formula, functional, result
hexagonal TaB2(0001)/cubic K2SiF6(111) interface, r2SCAN+rVV10, shortest nearest-neighbor distance across the interface 3.22 Å; interface dipole 0.389 eV
"3C-Ag(110)/orthorhombic FeSi2(110) interface, fit 3", r2SCAN+rVV10, shortest nearest-neighbor distance across the interface 2.36 Å; interface dipole -0.716 eV
MgCu2-type ZrW2(100)/matlockite-type CaHBr(001) interface, r2SCAN+rVV10, shortest nearest-neighbor distance across the interface 2.77 Å; interface dipole 1.25 eV
"rhombohedral Ni3Se2(11-20)/rhombohedral LaSb5O12(10-14) interface, fit 2", r2SCAN+rVV10, shortest nearest-neighbor distance across the interface 1.83 Å; interface dipole -0.0546 eV
cubic LuMg(110)/orthorhombic perovskite NaMgF3(010) interface, r2SCAN+rVV10, shortest nearest-neighbor distance across the interface 2.18 Å; interface dipole 1.75 eV
Fm-3m Al(111) on R-3m Ba3V2O8(0001), r2SCAN+rVV10, shortest nearest-neighbor distance across the interface 1.90 Å; interface dipole 3.56 eV
cubic HoTe(100)/tetragonal AlGaAs2(100) [zincblende (110)] interface, r2SCAN+rVV10, shortest nearest-neighbor distance across the interface 2.67 Å; interface dipole -1.42 eV
delafossite PtCoO2(01-12)/orthorhombic CaSO4(100) interface, r2SCAN+rVV10, shortest nearest-neighbor distance across the interface 2.00 Å; interface dipole -0.0746 eV
tetragonal MoSi2(001)/orthorhombic P2O5(100) interface, r2SCAN+rVV10, shortest nearest-neighbor distance across the interface 2.71 Å; interface dipole 0.201 eV
"cubic GaN(111)B/hexagonal WSe2(0001) interface, fit 2", r2SCAN+rVV10, shortest nearest-neighbor distance across the interface 3.33 Å
inverse perovskite Ti3AlN(100)/t-HfO2(001) interface, r2SCAN+rVV10, shortest nearest-neighbor distance across the interface 1.99 Å; interface dipole -0.303 eV
tetragonal Zr9S2(110)/orthorhombic MoO3(100) interface, r2SCAN+rVV10, shortest nearest-neighbor distance across the interface 2.06 Å; interface dipole -2.97 eV
cubic YH2(110)/cubic ZnS(110) interface, r2SCAN+rVV10, shortest nearest-neighbor distance across the interface 2.71 Å; interface dipole -2.55 eV
face-centered cubic Al(111)/orthorhombic Ca2SnO4(010) interface, r2SCAN+rVV10, shortest nearest-neighbor distance across the interface 1.73 Å; interface dipole -0.522 eV
tetragonal CuAl2(110)/cubic HfO2(111) interface, r2SCAN+rVV10, shortest nearest-neighbor distance across the interface 1.82 Å; interface dipole 1.22 eV
cubic CoSi2(110)/orthorhombic AlGaN2(100) [wurtzite (11-20)] interface, r2SCAN+rVV10, shortest nearest-neighbor distance across the interface 1.80 Å; interface dipole 1.13 eV